Q: What does transition-state theory on optB88-vdW//r²SCAN+rVV10 (no better than guessing on published processes) give for the initial uptake of (2,4-dimethylpentadienyl)(ethylcyclopentadienyl)ruthenium after the inhibitor trimethoxy(propyl)silane (100 Pa; a layer with a one-molecule gap in each cell wherever it stays) on TiN(100) (bare) versus OH-terminated a-SiO₂ at 4.1 per nm² (at 10 Pa precursor) (remark: r2SCAN+rVV10 missed its lab check on sticking probabilities; first steps on ideal surfaces, not a film's selectivity; one patch of a glass that a learned potential made; the limits are for a further step that takes 1 s or no time; the slab has a lower form; this approach missed its lab check on selectivity; uptake on SiO2 is rough; uptake on TiN(100) may be too high)?
A: The lower limit of log10 of the uptake rate on TiN(100) over that on SiO₂ at 250 °C is 3.6, the lower limit of log10 of the uptake rate on TiN(100) over that on SiO₂ at 350 °C is 0.0, the upper-bound log10 uptake-rate ratio TiN(100)/SiO₂ at 250 °C is 5.4 and the upper-bound log10 uptake-rate ratio TiN(100)/SiO₂ at 350 °C is 3.5.